monoclinic HfO2 (P21/c), In on Hf's site next to a vacancy of O, charge +2, spin 1/2, on the O site with 3 Hf at a mean 2.08 Å, about C1 symmetry, nucleus: Hf with 7 O at 2.04 to 2.27 Å, 2.27 Å from the atom with the most spin by PBEsol on HSE06 geometries (remark: the isotropic part lacks core polarization) → isotropic ¹⁷⁷Hf hyperfine coupling a -13.6 MHz, axial ¹⁷⁷Hf hyperfine coupling b (A∥ = a + 2b) -0.49 MHz